Computed values

r²SCAN run on LaMg4Zn2 in Cmmm finished: magnetic moment = 0.0 Bohr magnetons per atom
r²SCAN run on scheelite PrVO4 (remark: 4f moments left out) finished: magnetic moment = 0.0 Bohr magnetons per atom
r²SCAN run on Li6Cd3In in P21/m finished: magnetic moment = 0.0 Bohr magnetons per atom
r²SCAN run on Ta2Os5SiB2 in P4/mbm finished: magnetic moment = 0.0 Bohr magnetons per atom